Simulation summary

## Sr6ZnNb2O12 (space group C2/m)
r²SCAN with spin–orbit coupling results
valence spin splitting: 0.00 meV
valence spin splitting coefficient α: 0.00 eV Å
conduction spin splitting: 0.00 meV
conduction spin splitting coefficient α: 0.00 eV Å